First-principles data

With r2SCAN shifted to the HSE06 gap, we obtain for Sr3CuIrO6 (C2/c) a calculated excess of the optical onset over the energy gap of 0.04 eV, a direct absorption onset at α = 10 μm⁻¹ of 2.07 eV, a 589 nm absorption coefficient due to k-conserving transitions of 12 per μm and a theoretical maximum power conversion efficiency of a 0.5 μm thick solar cell from direct absorption of 28.3 %.
Calculations on Cd3 O6 S1 (P1̄) with DFT (r2SCAN) yield a dNN(S–O) of 1.48 Å and a dNN(Cd–O) of 2.13 Å.
With DFT (r2SCAN), we obtain for O4 Rh1 Sb1 (I4₁md) a number of electrons in occupied 4d states per Rh atom of 7.2, a centre of gravity of the occupied Rh 4d states with respect to the top of the valence band of -2.71 eV, a number of electrons in occupied 5s states per Sb atom of 0.7, a centre of gravity of the occupied Sb 5s states with respect to the top of the valence band of -9.98 eV, a number of electrons in occupied 5p states per Sb atom of 1.1 and a centre of gravity of the occupied Sb 5p states with respect to the top of the valence band of -6.98 eV.
Calculations on Dy1 F7 Sn1 (P2₁) with DFT (r2SCAN) yield a hole effective mass along the b axis of 6.7 m_e.